{"compound": "ordered NaIn₀.₅Ga₀.₅Se₂", "space_group": "I4̄", "method": "PBEsol", "static permittivity": 9.1}
{"compound": "ordered Ba₀.₇₅Ca₀.₂₅Se", "space_group": "P4/mmm", "method": "LDA", "calculated band gap [eV]": 1.76}
{"compound": "TaWS₂Se₂", "space_group": "P3m1", "method": "HSE06+D3(BJ)", "volume [Å³/atom]": 18.6}
{"compound": "In4SnO8", "space_group": "C2/m", "method": "PBEsol", "remark": "without LO-TO splitting", "top optical phonon [cm-1]": 683}